| formula | case | theory | remark | harmonic vibrational frequency [cm-1] |
|---|---|---|---|---|
| amorphous SiO$_{2}$ surface with 4.1 OH groups per nm² | band of the wag of CH2 bonded to two C (one mode per cell) at the reacting site after the step O-H* + O-Si(nPr)Cl2* → (O)2Si(nPr)Cl* + HCl (earlier: Si(nPr)Cl3 binds at O-H and loses Cl as HCl), cell covering 1.5 square nanometres | rev-vdW-DF2 | such values missed their lab check in r2SCAN+rVV10; one small patch, and a learned potential made the glass; the product may have lower forms | 1330 |